{"formula": "Co2Ni", "sg": "C2/c", "xc": "DFT (r2SCAN)", "mass density [g/cm^3]": 9.15, "energy relative to the most stable decomposition products [meV/atom]": 30, "E_coh [eV atom⁻¹]": 4.69, "total DOS at the Fermi energy [per eV per atom]": 0.76}
{"formula": "orthorhombic GdCr2B6", "sg": "Immm", "xc": "DFT-PBE", "mass density [g/cm^3]": 6.53, "energy relative to the most stable decomposition products [meV/atom]": -5, "E_coh [eV atom⁻¹]": 6.07, "total DOS at the Fermi energy [per eV per atom]": 0.44}
{"formula": "tetragonal ThNiP", "sg": "P4/nmm", "xc": "DFT (r2SCAN)", "mass density [g/cm^3]": 9.72, "energy relative to the most stable decomposition products [meV/atom]": 287, "E_coh [eV atom⁻¹]": 5.67, "total DOS at the Fermi energy [per eV per atom]": 0.42}
{"formula": "tetragonal YOs2Ge2", "sg": "I4/mmm", "xc": "DFT (r2SCAN)", "mass density [g/cm^3]": 11.51, "energy relative to the most stable decomposition products [meV/atom]": 23, "E_coh [eV atom⁻¹]": 6.06, "total DOS at the Fermi energy [per eV per atom]": 0.56}
{"formula": "tetragonal LaFeNiGe2", "sg": "I-4m2", "xc": "DFT (r2SCAN)", "mass density [g/cm^3]": 7.44, "energy relative to the most stable decomposition products [meV/atom]": 76, "E_coh [eV atom⁻¹]": 4.77, "total DOS at the Fermi energy [per eV per atom]": 0.62}
{"formula": "PdSb2F12", "sg": "R-3", "xc": "r2SCAN+rVV10", "mass density [g/cm^3]": 4.80, "energy relative to the most stable decomposition products [meV/atom]": -49, "E_coh [eV atom⁻¹]": 3.66}
{"formula": "orthorhombic MoTe3", "sg": "Cmcm", "xc": "rev-vdW-DF2", "mass density [g/cm^3]": 7.85, "energy relative to the most stable decomposition products [meV/atom]": 77, "total DOS at the Fermi energy [per eV per atom]": 0.40}
{"formula": "double perovskite Ba2YOsO6", "xc": "r2SCAN+rVV10", "mass density [g/cm^3]": 7.43, "energy relative to the most stable decomposition products [meV/atom]": -104, "E_coh [eV atom⁻¹]": 6.29}
{"formula": "tetragonal AuThN", "sg": "I41/amd", "xc": "DFT (r2SCAN)", "mass density [g/cm^3]": 11.47, "E_coh [eV atom⁻¹]": 6.08}
{"formula": "CaZnSi2O6 clinopyroxene", "xc": "DFT (r2SCAN)", "mass density [g/cm^3]": 3.85, "energy relative to the most stable decomposition products [meV/atom]": 10, "E_coh [eV atom⁻¹]": 5.87}
{"formula": "cubic barium orthotellurate", "sg": "Fm-3m", "xc": "DFT (r2SCAN)", "mass density [g/cm^3]": 6.12, "energy relative to the most stable decomposition products [meV/atom]": 56, "E_coh [eV atom⁻¹]": 4.98}
{"formula": "monoclinic CaBeCO2F4", "sg": "C2", "xc": "DFT (r2SCAN)", "mass density [g/cm^3]": 2.20, "energy relative to the most stable decomposition products [meV/atom]": 84, "E_coh [eV atom⁻¹]": 5.49}
{"formula": "trigonal CuTi2TaS6", "sg": "P-31m", "xc": "r2SCAN+rVV10", "mass density [g/cm^3]": 5.05, "energy relative to the most stable decomposition products [meV/atom]": 58, "E_coh [eV atom⁻¹]": 5.34, "total DOS at the Fermi energy [per eV per atom]": 0.47}
{"formula": "hexagonal Ba3BiCrO3", "sg": "P63/m", "xc": "DFT (r2SCAN)", "mass density [g/cm^3]": 6.05, "E_coh [eV atom⁻¹]": 4.86}
{"formula": "monoclinic Hg2As3I", "sg": "C2/c", "xc": "r2SCAN+rVV10", "mass density [g/cm^3]": 7.80, "energy relative to the most stable decomposition products [meV/atom]": -20, "E_coh [eV atom⁻¹]": 2.15}
{"formula": "RbAgO", "sg": "I4/mmm", "xc": "DFT (r2SCAN)", "mass density [g/cm^3]": 4.75, "energy relative to the most stable decomposition products [meV/atom]": -71, "E_coh [eV atom⁻¹]": 3.01}
{"formula": "BaTiF5", "sg": "Imma", "xc": "DFT (r2SCAN)", "mass density [g/cm^3]": 4.23, "energy relative to the most stable decomposition products [meV/atom]": 59, "E_coh [eV atom⁻¹]": 5.41}
{"formula": "trigonal Zr3O5(SO4)", "sg": "P-3", "xc": "DFT (r2SCAN)", "mass density [g/cm^3]": 4.12, "energy relative to the most stable decomposition products [meV/atom]": 24, "E_coh [eV atom⁻¹]": 6.51}
{"formula": "trigonal TlAu3Te2", "sg": "P-3m1", "xc": "r2SCAN+rVV10", "mass density [g/cm^3]": 9.63, "energy relative to the most stable decomposition products [meV/atom]": 92, "E_coh [eV atom⁻¹]": 3.18}
{"formula": "tetragonal La3Si2", "sg": "P4/mbm", "xc": "DFT (r2SCAN)", "mass density [g/cm^3]": 5.55, "energy relative to the most stable decomposition products [meV/atom]": 12, "E_coh [eV atom⁻¹]": 4.93, "total DOS at the Fermi energy [per eV per atom]": 0.80, "measured": "density 5.633 g/cm³ (X-ray)"}
{"formula": "Mg3Au", "sg": "P63/mmc", "xc": "DFT-PBEsol", "mass density [g/cm^3]": 5.63, "total DOS at the Fermi energy [per eV per atom]": 0.29}
{"formula": "tetragonal GaZr2AsS2", "sg": "P-4m2", "xc": "DFT-PBE", "mass density [g/cm^3]": 6.03, "E_coh [eV atom⁻¹]": 5.23, "total DOS at the Fermi energy [per eV per atom]": 0.14}
{"formula": "monoclinic Eu2H2(BH4)Cl", "sg": "Cm", "xc": "DFT (r2SCAN)", "mass density [g/cm^3]": 4.87, "energy relative to the most stable decomposition products [meV/atom]": 4, "E_coh [eV atom⁻¹]": 3.44}
{"formula": "trigonal cobalt silicofluoride", "sg": "P312", "xc": "r2SCAN+U", "mass density [g/cm^3]": 3.97, "energy relative to the most stable decomposition products [meV/atom]": 26}